Computed values

## hexagonal V₅Si₃
r2SCAN results
Curie temperature: 112 K
Θ_CW: 2.3 K
magnon stiffness constant D: 499 meV Å²
exchange stiffness constant A_ex: 3.7 pJ/m

## cubic ZnSe(111)A/trigonal La₂O₃(0001) heterojunction
r2SCAN+rVV10 with HSE06 band edges results
ΔE_v (film relative to the substrate): 2.04 eV
ΔE_c (film relative to the substrate): -0.89 eV

## Ca5MnCl12 in C2/m
r2SCAN with spin–orbit coupling results
orbital contribution to the Mn magnetic moment with spins oriented along the a axis: 0.004 μ_B
orbital magnetic moment of manganese with spins along the b axis: 0.004 μ_B

## PbMnVCl₆ in P-31c, no. 163
r2SCAN with spin–orbit coupling results
orbital magnetic moment of manganese with spins along c: 0.005 μ_B
Mn orbital moment for magnetization along [1 −1 0]: 0.005 μ_B

## Ni₂Pd₂Pt in Immm, no. 71
r2SCAN results
principal component of the electric field gradient at the platinum site: 4.53 ×10²¹ V/m²
η of the EFG at Pt: 0.99

## LaCoCuGa2 in P4/nmm
r2SCAN with spin–orbit coupling results
orbital contribution to the Cu magnetic moment with spins oriented along the a axis: -0.002 μ_B

## sulvanite-type Cu₃VSe₄, Se self-interstitial
HSE06 results
(0/-1) defect level above the top of the valence band: 0.79 eV

## NaHgPaCl₆ in P-31c, no. 163
r2SCAN+rVV10 results
principal component of the electric field gradient at the mercury site: -1.78 ×10²¹ V/m²
η of the EFG at Hg: 0.00

## VFe₂Pt in P4/mmm, no. 123
r2SCAN results
principal component of the electric field gradient at the platinum site: -6.91 ×10²¹ V/m²
η of the EFG at Pt: 0.00

## Sr₄AgZn₂ in I4/mmm, no. 139
r2SCAN results
principal component of the electric field gradient at the zinc site: -1.17 ×10²¹ V/m²
η of the EFG at Zn: 0.34
magnitude of C_Q(Zn): 3.45 MHz
Zn NQR frequency ν_NQR (highest line): 1.01 MHz

## BeTe in F-43m, no. 216
r2SCAN results
remark: signs depend on the cell's orientation
r41 (electronic contribution): -0.70 pm/V

## YIr₂Ga₅ in Immm, no. 71, 193Ir Mössbauer spectrum
r2SCAN results
quadrupole splitting ΔE_Q of Ir: 2.27 mm/s
principal component of the electric field gradient at the iridium site: 13.8 ×10²¹ V/m²
η of the EFG at Ir: 0.63

## Ba₂Hf₃O₈ in C2/m, no. 12, substitutional Nb on the Hf site, 4h site at (0, 0.26, 0.5)
r2SCAN with HSE06 band edges results
zero-phonon line for hole capture in charge state 0: 4.04 eV
reorganization energy for hole capture by the q = 0 defect: 1.25 eV
average phonon energy ⟨ħω⟩ for hole trapping at a defect of charge 0: 65 meV
lower bound on the HR factor for hole capture at charge 0: 19.2
classical hole capture barrier from the configuration coordinate diagram (initial charge 0): 1.56 eV
emission peak energy for radiative hole capture in charge state 0: 2.79 eV

## ordered InAs₀.₅P₀.₅ in P-4m2, no. 115, As vacancy
HSE06 results
(+3/+1) defect level above the top of the valence band: 0.03 eV
(+3/+1) defect level below the bottom of the conduction band: 0.85 eV
(+1/-1) defect level above the top of the valence band: 0.73 eV
(+1/-1) defect level below the bottom of the conduction band: 0.15 eV

## OsSe₂Br₁₂ in C2/m, no. 12
r2SCAN+rVV10 results
principal component of the electric field gradient at the osmium site: -35.1 ×10²¹ V/m²
η of the EFG at Os: 0.29
magnitude of C_Q(Os): 729 MHz
Os NQR frequency ν_NQR (highest line): 369 MHz

## langasite-type Ca₃Al₃NbSi₂O₁₄, Nb vacancy, at the allowed chemical potentials that minimize its formation energy
r2SCAN with HSE06 band edges results
formation energy in the -3 charge state with the Fermi level at the valence band maximum: 14.65 eV
formation energy in the -4 charge state with the Fermi level at the valence band maximum: 16.82 eV
formation energy in the -5 charge state with the Fermi level at the valence band maximum: 20.62 eV

## Nd2O2(O2) in C2/m, electrons
HSE06 results
S at carrier concentration 1e+21 cm⁻³ and T = 300 K: -47 uV/K

## hexagonal Hf(10-10) on a tetragonal NbP(001) substrate
r2SCAN+rVV10 results
remark: the work of separation and contact potential missed their lab checks
interfacial work of separation: 3.86 J/m^2
contact potential difference V_CPD: -0.52 eV

## LaRhAu in Pmma
r2SCAN results
principal component of the electric field gradient at the gold site: 29.8 ×10²¹ V/m²
η of the EFG at Au: 0.94
magnitude of C_Q(Au): 395 MHz
Au NQR frequency ν_NQR (highest line): 225 MHz

## Sr₃Ge₂N₂ in P2₁/m, no. 11, n-type carriers
HSE06 with spin–orbit coupling results
S at carrier concentration 1e+20 cm⁻³ and T = 300 K: -3 uV/K

## PtGeSe₃ in C2/m, no. 12
HSE06 with spin–orbit coupling results
electrical conductivity per relaxation time σ/τ of the undoped material in its most conductive direction at 600 K: 1e-05 ×10¹⁸ per Ω m s
second-highest principal conductivity over scattering time at 600 K without doping: 8.7e-06 ×10¹⁸ per Ω m s
σ_3/τ (undoped, 600 K): 6.4e-06 ×10¹⁸ per Ω m s

## PdTeI₂ in P-1, no. 2
HSE06 with spin–orbit coupling results
Seebeck coeff. (intrinsic, 3rd most conductive direction, 300 K): 18 uV/K
Seebeck coeff. (intrinsic, 3rd most conductive direction, 600 K): 24 uV/K
Seebeck coeff. (intrinsic, 3rd most conductive direction, 900 K): 3 uV/K

## orthorhombic perovskite BaTiO₃(100)/tetragonal Sr₂ZnN₂(001) heterojunction
r2SCAN+rVV10 with HSE06 band edges results
ΔE_v (film relative to the substrate): -0.88 eV
ΔE_c (film relative to the substrate): 1.02 eV

## IrZnB in P2₁/m, no. 11, 193Ir Mössbauer spectrum
r2SCAN results
quadrupole splitting ΔE_Q of Ir: -3.88 mm/s
principal component of the electric field gradient at the iridium site: -22.9 ×10²¹ V/m²
η of the EFG at Ir: 0.79

## Ag₂CuPO₄ in P1, no. 1
r2SCAN results
1D u_rms(Ag) at 298 K: 0.139 Å
1D u_rms(Cu) at 298 K: 0.109 Å
1D u_rms(P) at 298 K: 0.093 Å
1D u_rms(O) at 298 K: 0.127 Å

## Ti3Sn7O20 in Cmmm, Sb on Sn's site, site 4l at 0 0.5 0.1, in the growth that favours it most
r2SCAN with HSE06 band edges results
formation energy in the 0 charge state with the Fermi level at the valence band maximum: 0.27 eV

## CsAuI₂Br in I4/mmm, no. 139
r2SCAN+rVV10 shifted to the HSE06 gap results
real part of the complex refractive index at 589 nm: 1.41

## Sc₆MnSb₂ in P-62m, no. 189
r2SCAN results
Curie temperature: 477 K
mean-field ordering temperature: 654 K
Θ_CW: 654 K
width of the magnon spectrum: 170 meV

## ordered Mg₀.₂Cd₀.₈Se in R3m, no. 160
r2SCAN with spin–orbit coupling results
undoped a-axis Seebeck coefficient at 600 K: -734 uV/K
Seebeck coefficient along c at zero doping and T = 600 K: -1022 uV/K

## SrAuAl2 in Cmcm
r2SCAN results
principal component of the electric field gradient at the gold site: 18.6 ×10²¹ V/m²
η of the EFG at Au: 0.78
magnitude of C_Q(Au): 246 MHz
Au NQR frequency ν_NQR (highest line): 135 MHz

## Ti₀.₉Sm₀.₁O₁.₁₉N₀.₅₁/1L-MoS₂
r2SCAN with hybrid band edges results
remark: a learned potential made the glass; this method failed its lab check; 4f levels left out
electron tunneling barrier: 0.502 eV

## Mg₃P₂ in Ia-3, no. 206, at a temperature of 600 K
r2SCAN results
lattice thermal conductivity: 3.6 W/(m K)
lattice thermal conductivity κ_L for 100 nm grains: 2.6 W/(m K)
phonon thermal diffusivity D_ph: 1.9 mm²/s